Simulation summary

As substituting for Si at the Σ7 (321)[-111] symmetric tilt grain boundary in diamond-cubic Si, most stable site, charge +1, one solute atom per 1.66 nm²; r2SCAN meta-GGA (remark: no finite-size charge correction); shortest As-Si distance from the solute: 2.35 Å; Voronoi volume of the As solute: 20.7 Å³